Within HSE06, tetragonal Sb₂CrO₂S₃ in I4/mmm (spins alternating (101) planes) (remark: doubtful: it includes the strain energy of another functional's geometry) is found to have a total energy with respect to the ferromagnetically initialized calculation of 30.01 meV per Cr atom.

Within SOGGA, triclinic PtCrF₆ in P-1 (spins alternating (010) planes) (remark: doubtful: it includes the strain energy of another functional's geometry) is found to have a total energy with respect to the ferromagnetically initialized calculation of 14.48 meV per Cr atom.